Computed values

| Formula | System | Theory | Remark | Result |
|---|---|---|---|---|
| clean Ir(111) surface | C atom (bonded to H and 2 C, and to Ir of the surface; C-C 1.48 to 1.51 Å, C-surface Ir 2.10 Å; one of 3 alike) of intact adsorbed RuCp2, coverage 0.98 × 10¹⁴ cm⁻² | r2SCAN ΔSCF on r2SCAN+rVV10 geometries | its lab check passed, but had no case like this; partly dissociated, with a bond stretched by over 18%; at best metastable, as a reacted form is lower | binding energy of the C 1s photoemission line (zero at the Fermi level, calibrated using one measured line) 283.64 eV |
| the reaction Al(CH3CH(CH2)CH3)2(MeCp)* → Al(CH3CH(CH2)CH3)(MeCp)* + CH3CH(CH2)CH3* on Al-terminated D023-ZrAl3(110) | - | RPBE//rev-vdW-DF2 | the reactant is unbound in this method, so this means little | activation energy (Ea) relative to the adsorbed reactant state 0.09 eV |
| gaseous GaH(NH3) | name: amminehydridogallium | G0W0@ωB97X-D3(BJ)//ωB97X-D3(BJ) | - | BE of occupied level 1 (levels counted from the highest, degeneracies grouped) 7.3 eV |
| bare RuAl(110) | ordered monolayer of the phosphonic acid C8H19O3P (R-PO(OH)2 → RPO3* + H2, R = octyl), 3.19 molecules per nm², 2 per cell | optB88-vdW on rev-vdW-DF2 geometries | not checked against measurements; r2SCAN+rVV10's magnetism here may be an artefact; noisy by about 0.05 eV | work function of the bare surface 4.92 eV |
| sphalerite ZnTe | V_Zn, net magnetization 0 μB (q = 0), 1 μB (q = -1) | HSE | the spin is unsure; one vibration describes it poorly; from an extrapolated curve; such values missed their lab check | Huang–Rhys factor in charge state 0, starting from the geometry of charge state -1 51 |
| clean Mo(110) surface | C atom (bonded to 3 H and C; one of 2 alike) of intact adsorbed Hf(MeCp)2Me(OMe), coverage 0.65 × 10¹⁴ cm⁻² | RPBE ΔSCF on r2SCAN+rVV10 geometries | not checked against measurements; partly dissociated, with a bond stretched by over 18%; at best metastable, as a reacted form is lower | core-level C 1s binding-energy shift (relative to C bonded to 3 H and C in gaseous Hf(MeCp)2Me(OMe), after adding the adsorbate-free surface's work function) -0.92 eV |
| Si0.5Ge0.5(100)-(2×1), with one H on each dimer atom | etch step (*Ge)2(*SiH)Ge(OH) + H2O(g) + H2O(g) → (*Ge)(*SiH)Ge(OH)2 + *GeH + H2O(g) (H2O breaking the Ge-Ge back bond, with a second H2O as the proton's relay), 1.22 nm² cell | r2SCAN+rVV10 | one random arrangement of the alloy | dipole change Δμ per cell along the outward surface normal (TS minus starting surface) 0.32 e Å; change in outward dipole moment per cell after the reaction step and removal of any gaseous product, relative to the surface before the step 0.12 e Å |
| dissociation of adsorbed SiH2I2 into adsorbed SiHI2 and adsorbed H on the Si-terminated (011) surface of PtSi (b < a < c setting) precovered with 10.1 F per nm² | 1.58 nm² surface supercell | r2SCAN+rVV10//rev-vdW-DF2 | the same calculation in rev-vdW-DF2 missed its lab check on clean surfaces' barriers; the layer has a lower arrangement that the search missed; the surface itself rearranges; counts from the reactant's rearranged layer; the top may be too high, as its layer is in a higher form than the reactant's; may include a further rebuilding of the surface; it binds differently on the clean surface | transition-state energy relative to that on the clean surface, both referenced to the gas phase 0.05 eV |